First-principles data

r2SCAN meta-GGA run on Mg substituting for Ni at the Σ3 (112)[1-10] symmetric tilt grain boundary in CsCl-type NiAl, 2.49 solute atoms per nm² finished: minimum Mg-Ni distance = 2.46 Å, minimum Mg-Al distance = 2.57 Å, Bader charge of the Mg solute = 1.56 e, dilation normal to the GB plane relative to the clean GB = 0.13 Å